Simulation summary

yttrium gold oxide YAuO2 (R-3m), hole carriers by r2SCAN with spin–orbit coupling -> Seebeck coefficient (1e+18 cm⁻³ doping, 600 K) 798 μV/K, Seebeck coefficient (1e+19 cm⁻³ doping, 600 K) 599 μV/K, Seebeck coefficient (1e+20 cm⁻³ doping, 600 K) 402 μV/K, Seebeck coefficient (1e+21 cm⁻³ doping, 600 K) 211 μV/K
indium tantalum chloride In2Ta3Cl9 (C2/m) by r2SCAN+rVV10 (remark: without LO-TO splitting) -> top zone-centre optical mode 338 cm^-1
BaGeB2S6 (P1), holes by HSE06 with spin–orbit coupling -> Seebeck coefficient (1e+18 cm⁻³ doping, 600 K) 766 μV/K, Seebeck coefficient (1e+19 cm⁻³ doping, 600 K) 567 μV/K, Seebeck coefficient (1e+20 cm⁻³ doping, 600 K) 369 μV/K, Seebeck coefficient (1e+21 cm⁻³ doping, 600 K) 170 μV/K
CaNb2O6 (C2/m), at 300 K by r2SCAN meta-GGA -> median speed of heat-carrying phonons along the lowest-κ direction 1.8 km s⁻¹, median lifetime of phonons carrying heat along the worst-conducting direction 7.4 ps
Ba3B6O11(OH)2 (Pc) by r2SCAN meta-GGA -> most intense Raman peak 3051 cm^-1, area percentage of the strongest Raman peak 10, Raman efficiency (strongest line) 13 ×10⁻⁹ per cm per sr, total Raman scattering efficiency S 130 ×10⁻⁹ per cm per sr, mean optical dielectric constant 2.83
C12H10MnN4O10 (C2/c) by r2SCAN+rVV10 -> average on-site IFC (Mn) 144 N/m, average on-site IFC (C) 821 N/m, average on-site IFC (O) 455 N/m, average on-site IFC (N) 629 N/m, average on-site IFC (H) 194 N/m
SrSnV2O8 (C2/c), holes by HSE06 with spin–orbit coupling -> Seebeck coefficient (1e+18 cm⁻³ doping, 600 K) 777 μV/K, Seebeck coefficient (1e+19 cm⁻³ doping, 600 K) 579 μV/K, Seebeck coefficient (1e+20 cm⁻³ doping, 600 K) 381 μV/K, Seebeck coefficient (1e+21 cm⁻³ doping, 600 K) 188 μV/K
N8 O6 P6 Sr3 (P-3), conduction electrons by r2SCAN with spin–orbit coupling -> Seebeck coefficient (1e+18 cm⁻³ doping, 300 K) -449 μV/K, Seebeck coefficient (1e+19 cm⁻³ doping, 300 K) -256 μV/K, Seebeck coefficient (1e+20 cm⁻³ doping, 300 K) -98 μV/K, Seebeck coefficient (1e+21 cm⁻³ doping, 300 K) -57 μV/K